Computed values

DFT-PBEsol run on Fe₅Co₂Pt₂Ni (No. 99), ε_biax = -2.4% in the (100) plane finished: volume per atom = 12 Å3/atom
DFT-r2SCAN run on Ca₂PdH₄ (No. 139) finished: Debye temperature from elastic constants = 409.0 K